{"formula": "Ru(0001) (clean surface)", "case": "Ru atom (bonded to 8 C, and to 3 Ru of the surface) of intact adsorbed RuCp2, adsorbate coverage of 0.99 per nm²", "xc": "r2SCAN on r2SCAN+rVV10 geometries", "remark": "partly dissociated, with a bond stretched by over 18%; at best metastable, as a reacted form is lower", "Bader effective charge of ruthenium in the ground state [e]": 0.46, "final-state Bader charge of Ru, including the core-hole charge [e]": 0.14, "Bader electrons gained by the adsorbate upon core-hole creation (overestimates the charge transfer)": 1.05}